[HSE06] Pd2 Ti1 Zn1 [I4/mmm, no. 139]: single-crystal elastic constant C44 = 87.04 GPa, VRH Poisson's ratio = 0.331
[r²SCAN] Al6 Co5 Cu1 [Cmmm, no. 65] (remark: doubtful: it includes the strain energy of another functional's geometry): ΔEf = -0.51 eV atom⁻¹
[SevenNet-l3i5 (machine-learned potential)] Cu1 Ir1 La2 Mg4 [Amm2, no. 38], neutral antisite Ir on the Mg sublattice (next to 1 Cu, 2 Ir, 5 La and 4 Mg), 24-atom cell, from the pure elements: E_f = -0.01 eV
[r²SCAN] F5 Pd1 Rb3 [P4/mbm, no. 127], O atom occupying a F lattice site (next to 4 Rb), 1 in 20: substitution energy E_sub = 4.62 eV
[LDA] TlInTe [Cmc21] (remark: doubtful: it includes the strain energy of another functional's geometry): alloy formation enthalpy from the P63/mmc parent compounds In2Te and Tl2Te = 0.811 meV atom⁻¹
[r²SCAN] skutterudite LaPt4Ge12, neutral interstitial C atom, 34-atom cell: density of electronic states g(E) within roughly 0.4 eV on either side of the Fermi level = 0.364 states/eV per atom
[PBEsol] N1 Ta3 Zn2 [P4132, no. 213], C atom occupying a N lattice site, 1 in 4: substitution energy E_sub = 1.57 eV
[r²SCAN] As1 Nb4 Ni1(1 0 1) surface [P4/mcc, no. 124], 5.8 Å film: work function = 3.96 eV
[r²SCAN] MoSi2-type Ti2Pd, Al atom occupying a Pd lattice site, 1 in 9: unit cell dimension a = 3.086 Å, unit-cell parameter c = 10.12 Å, average distance from the dopant site to its 8 nearest neighbors = 2.775 Å, per-atom volume change ΔV/V0 = 0.776 %
[r2SCAN+D3(BJ)] Cl1 I2 Ti1 [Cmcm, no. 63], neutral Cl vacancy, 32-atom cell: mean outward relaxation of the nearest neighbours around the defect = 0.388 Å, largest atomic shift in the host crystal = 0.388 Å
[PBEsol] cubic Laves phase NbCr2, Ir atom occupying a Nb lattice site, 1 in 8: density of electronic states g(E) within roughly 0.4 eV on either side of the Fermi level = 1.126 states/eV per atom
[HSE06] In7Te10 [R32]: calculated maximum gap around the Fermi energy = 1.766 eV, calculated energy of the lowest unoccupied state relative to the highest occupied state = 1.766 eV
[PET-MAD-S 1.6 (machine-learned potential)] BaAg2HfSe4 [I222], (100) surface, 10.0 Å film: surface energy per unit area = 0.40 J/m^2
[r²SCAN] Bi2InSbTe6 [Imm2], (010) surface, 6.3 Å film: work function = 4.14 eV
[r²SCAN] Pt3Ag2, (0001) film, about 12 Å thick, with Ni for the outermost Pt: work function = 4.98 eV
[PBEsol] Co4 Hf3 Si4 [Immm, no. 71]: density of electronic states g(E) within roughly 0.4 eV on either side of the Fermi level = 0.649 states/eV per atom